{"formula": "pristine Cu(110) after an uptake of 8.4 Cl atoms nm⁻²", "case": "recoil ejection of Cl from the surface, Cl knocked outward at 0° to the surface normal, no atom higher, 2 Cl-Cu bonds to the substrate, 0.72 nm² supercell at 0 K", "xc": "r²SCAN molecular dynamics", "remark": "not checked against measurements", "outward kinetic energy of escaped chlorine (estimated, 4.011 eV recoil) [eV]": 0.15, "outward kinetic energy of escaped chlorine (estimated, 5.199 eV recoil) [eV]": 1.45}
{"formula": "clean TiN(100) surface after addition of 1.4 Cl/nm²", "case": "recoil ejection of Cl from the surface, outermost Cl coordinated to 1 Ti of the surface, kicked straight out along the normal, lateral cell area 0.71 nm², 0 K", "xc": "r²SCAN molecular dynamics", "remark": "not checked against measurements", "outward kinetic energy of escaped chlorine (estimated, 6.639 eV recoil) [eV]": 2.27}
{"formula": "hydroxylated monoclinic HfO2(-111), with 2.3 terminal OH and 2.3 bridging OH per nm², then modified (OH replaced by Cl: 0.8 per nm²)", "case": "recoil ejection of Cl from the surface, Cl knocked outward at 0° to the surface normal, no atom higher, 3 Cl-Hf bonds to the substrate, 1.31 nm² supercell at 0 K", "xc": "r²SCAN molecular dynamics", "remark": "not checked against measurements", "outward kinetic energy of escaped chlorine (estimated, 6.601 eV recoil) [eV]": 0.49, "outward kinetic energy of escaped chlorine (estimated, 8.008 eV recoil) [eV]": 1.86}
{"formula": "Si(100)-(2×1), with one H on each dimer atom, then modified (H replaced by Cl: 5.1 per nm²)", "case": "recoil ejection of Cl from the surface, kick along the outward normal to the Cl atom, which has 1 Cl-Si bond to the surface and is outermost, 1.18 nm² cell at 0 K", "xc": "r²SCAN molecular dynamics", "remark": "not checked against measurements", "outward kinetic energy of escaped chlorine (estimated, 5.07 eV recoil) [eV]": 0.11, "outward kinetic energy of escaped chlorine (estimated, 6.029 eV recoil) [eV]": 1.33}